Sr₂CaGeO (P4/mmm) | r²SCAN | calculated band gap: 0.0 eV